DFT results

At the PET-MAD-S 1.6 (machine-learned potential) level, LaAl3S6 (R3) shows a volume of 19.6 Å³/atom.

At the PBEsol level, ordered RbAuSe0.5Te0.5 (Amm2, no. 38) shows a volume of 34.8 Å³/atom.